DFT results

Calculations on Cr solute atom at the [0001]-tilt Σ7 (21-30) symmetric GB in hexagonal close-packed Ru (substituting on the most open Ru site, one solute atom per 0.61 nm²) with r²SCAN (remark: this method missed its lab check) yield a ΔE_seg (bulk Ru substitutional reference, negative = exothermic segregation) of -0.44 eV.